DFT results

H-terminated Si(001)-(2×1) with one subsurface As atom directly below the reaction site, reaction H* + H* → H2(g) (recombinative desorption) at neighbouring atoms of two dimers in one row (Si-H and Si-H), surface cell area 2.36 nm² by r2SCAN+rVV10 -> H-H distance at the transition state (a bond that the reaction forms) 0.95 Å, Si-H distance at the transition state (a bond that the reaction breaks, shorter of two) 1.85 Å, Si-H distance at the transition state (a bond that the reaction breaks, longer of two) 1.85 Å, lower bound on the transition state's imaginary frequency 616 cm-1